Al_Sn in Ti2ZnSn intermetallic (P4/mmm, tetragonal) (1 in 8) was studied in DFT (r2SCAN), where its a equals 4.040 Å, its unit-cell parameter c equals 4.135 Å, its average bond length at the dopant site (12 nearest neighbors) equals 2.815 Å and its ΔV/V (per-atom volumes) equals -1.015 %.
AgAuSn8 intermetallic (C222, orthorhombic) was studied in DFT (PBEsol), where its electronic density of states near the Fermi level (within about 0.4 eV) equals 0.417 states/eV per atom and its mixing enthalpy with respect to Ccce AuSn4 and Ccce AgSn4 equals -0.163 meV per atom.